Calculated properties

| Crystal | System | Theory | Remark | Hydrogen binding energy with respect to interstitial H 4.0 Å into amorphous SiO₂ (positive = bound), Fermi level at the valence-band maximum of amorphous HfO₂ [eV] |
|---|---|---|---|---|
| an O vacancy with added H near the interface of amorphous HfO2 on amorphous SiO2 | 5.5 Å into the amorphous SiO2 from interface 1 | DFT-HSE06 | one site in one model; the passivant doesn't stay bonded at the defect; not checked against measurements | -1.18 |